Computed values

| formula | system | theory | remark | result |
|---|---|---|---|---|
| Si(100)-(2×1):H with one H per dimer atom | etch step (*Si)2(*SiH)SiF + HF(g) + H2O(g) → (*Si)(*SiH)SiF2 + *SiH + H2O(g) (HF breaking the Si-Si back bond, with H2O as the proton's relay; biaxially strained by +2%), 1.23 nm² cell | RPBE//r2SCAN+rVV10 | r2SCAN+rVV10 missed its lab check on barriers; a higher saddle may lie on the way; the saddle covers only part of the step | activation barrier (from the adsorbed state) 1.53 eV; transition-state energy (relative to the separated reactants) 1.19 eV; reverse barrier (from the adsorbed products) 1.57 eV |
| NCH2CHN adsorbed on Al/Ni-terminated NiAl(110) | - | RPBE//rev-vdW-DF2 | the same calculation in rev-vdW-DF2 missed its lab check | formation energy (against NH3(g), CH4(g) and H2(g)) 4.12 eV |
| single gas-phase pair of neutral Ge and As atoms | lowest electronic state found, head-on collision, by centre-of-mass energy | scalar-relativistic LDA | not checked against measurements | distance of closest approach (at 1 eV) 1.642 Å; distance of closest approach (at 3 eV) 1.584 Å; distance of closest approach (at 10 eV) 1.452 Å; distance of closest approach (at 30 eV) 1.261 Å; distance of closest approach (at 100 eV) 1.012 Å; distance of closest approach (at 300 eV) 0.801 Å |
| single Cu adatom on α-cristobalite SiO2(101) with 2.4 OSiMe3 and 2.4 OH per nm² | unreacted with the surface | HSE06+D3(BJ)//r2SCAN+rVV10 | the same calculation in r2SCAN+rVV10 missed its lab check; an atom lies within the surface | binding energy against the free atom (positive if bound) 0.47 eV |
| amorphous mixed oxide of indium, gallium and zinc in the atomic proportions 3:2:1 | O atom (bonded to 3 In and 1 Zn; 3.59 Å from the defect) at interstitial H (charge +1; as a hydroxyl; nearest metals Zn at 2.4 Å, Ga at 2.5 Å, In at 2.6 Å, In at 2.9 Å and Ga at 3.0 Å) | LAK on r2SCAN geometries | such values missed their lab check; a learned potential made the glass | quadrupole coupling C_Q of ¹⁷O 3.10 MHz |
| a-Ga₂O₃ | O atom (neighbours Ga at 1.84 Å (which has 5 O), Ga at 1.86 Å (4 O), Ga at 1.97 Å (6 O)), defect-free, quenched sample 3 | r2SCAN ΔSCF | not checked against measurements; a learned potential made the glass | core-level O 1s binding-energy shift (relative to its element's mean in the defect-free film) -0.66 eV |
| the reaction SiCl2F2* → SiCl2F* + F* on Si-terminated NbSi2(10-12) | - | harmonic transition-state theory on r2SCAN+rVV10//rev-vdW-DF2 | the same calculation in rev-vdW-DF2 missed its lab check on barriers | log10 of the forward rate constant in s⁻¹ (200 °C) 2.5; log10 of the forward rate constant in s⁻¹ (300 °C) 4.2; log10 of the forward rate constant in s⁻¹ (400 °C) 5.3; log10 of the backward rate constant in s⁻¹ (300 °C, per site at unit coverages) 1.0; log10 of the reaction probability per collision from the gas (300 °C) -9.3 |
| the gas-phase reaction Y(iPr-fmd)3 → Y(iPr-fmd)2 + iPr-fmd | iPr-fmd: N,N'-diisopropylformamidinato | ωB97M-V//PBE0-D3(BJ) | not checked against measurements; the functionals disagree widely | bond dissociation enthalpy at 298 K 523.1 kJ/mol; Gibbs energy of reaction at 298 K and 1 bar 448 kJ/mol; Gibbs energy of reaction at 500 K and 1 bar 394 kJ/mol; Gibbs energy of reaction at 700 K and 1 bar 340 kJ/mol |